Computed values

We ran GGA-PBE on Al2Ga2PN3 (space group Fmm2) and found that its average distance between N and its 4 nearest neighbours is 1.986 angstrom.
When Ga4In2As5N (space group Cm) is calculated with GGA-PBE, the average distance between N and its 4 nearest neighbours is 2.143 angstrom and the average distance between As and its 4 nearest neighbours is 2.552 angstrom.
When ordered In0.75Ga0.25N (space group Pm) is calculated with GGA-PBEsol, the average distance between N and its 4 nearest neighbours is 2.109 angstrom.
When Ga4PN2As (space group Amm2) is calculated with GGA-PBEsol, the average distance between N and its 4 nearest neighbours is 2.045 angstrom.